First-principles data

amorphous In-Zn oxide (In:Zn = 1:1), Zn atom (bonded to 4 O; 3.29 Å from the defect) (the higher in shift of 2 such) at an O vacancy with one H 2.0 Å away (charge -1; as H on metal; the missing O was bonded to 1 In and 3 Zn; the metals nearest to the vacant site are In at 1.6 Å, Zn at 1.9 Å, Zn at 2.1 Å, Zn at 2.6 Å and Zn at 3.3 Å)
functional: r2SCAN
remark: not checked against measurements; a learned potential made the glass; it may ionize in a larger cell; metals trap two of the electrons, and in HSE06 such forms are almost never as stable as charge +1; without the cell's charged background, about 0.2 eV higher per unit of positive charge; with the core hole its sign may differ
initial-state ΔBE(Zn 1s) vs. the Zn mean in the defect-free film: 0.29 eV
initial-state contribution to the Zn 1s binding energy shift, referenced to the same atom with no defect present: -0.01 eV

VC (space group Fm-3m), B bound to the V vacancy, B next to 4 C, host C displaced off the lattice sites, including the vacancy's formation, B taken from α-rhombohedral B, removed V referred to the pure element
functional: RPBE on rescaled r²SCAN geometries
remark: not checked against measurements; run without spin, though r2SCAN would give the crystal moments
E_sol (no ZPE): 3.07 eV

(0001) surface of β-Si3N4 terminated by NH2 (6.0 nm⁻²) and NH (6.0 nm⁻²), etch step (*N)2(*NH)Si(CF3) + HF(g) + H2O(g) → (*N)2SiF(CF3) + *NH2 + H2O(g) (HF breaking the Si-N back bond (to *NH), with H2O as the proton's relay), 1.50 nm² cell
functional: r²SCAN+rVV10
ΔE_ZPE of the transition state vs. separated reactants: 0.19 eV

rutile (TiO2), mercury substituting for titanium, charge -1, spin 1/2, about Ci symmetry, nucleus: O with 3 Ti at 1.93 to 1.99 Å, 4.59 Å from the atom with the most spin, mean of 4 alike
functional: r²SCAN on HSE06 geometries
remark: this charge is never the stable one; in a test radical the isotropic part was over 25% off the all-electron value
isotropic ¹⁷O HFCC: -2.82 MHz
¹⁷O anisotropic HFCC A_aniso (A∥ = A_iso + 2A_aniso): -2.65 MHz

interstitial Sn atom in organosilicate glass (SiCOH) with one methyl per three Si atoms, Fermi level at mid-gap
functional: r2SCAN
remark: not checked against measurements; the glass is a bond-switching model; a higher charge may be more stable; no lower charge was tried
lowest-energy charge state: 0.00 e

cubic Y2O3 (space group Ia-3), pair made of calcium substituting for yttrium and germanium substituting for yttrium, in its lowest form at each charge
functional: DD-r²SCAN
remark: not checked against measurements
lowest principal value of the force dipole tensor at defect charge q = 0 (positive when it dilates the crystal): -10.4 eV
intermediate principal elastic dipole component, charge 0 (sign convention: positive = expansive): -8.5 eV
elastic dipole tensor, max. principal value (q = 0, > 0 for expansion): -4.6 eV

amorphous In-Ga-Zn oxide (In:Ga:Zn = 1:4:1), Ga atom (bonded to 5 O; 3.36 Å from the defect) at interstitial H (charge +1; as a hydroxyl; nearest metals Zn at 2.5 Å, Ga at 2.6 Å, In at 2.6 Å, Ga at 2.8 Å and Ga at 2.8 Å)
functional: HSE06 on r²SCAN geometries
remark: such values missed their lab check; a learned potential made the glass; includes a lasting rearrangement of the glass
C_Q (e²qQ/h) of ⁷¹Ga: 5.7 MHz

elementary step Zn(C2H5)2Br* + * → Zn(C2H5)2* + Br* on W(110)
functional: harmonic transition-state theory on rev-vdW-DF2
remark: this method missed its lab check on barriers; only an estimate, as no saddle converged; a reactant or product has no intact minimum
log10 of the reverse rate coefficient in s⁻¹ per surface site at 300 °C, for unit coverages of the reacting species: -8.1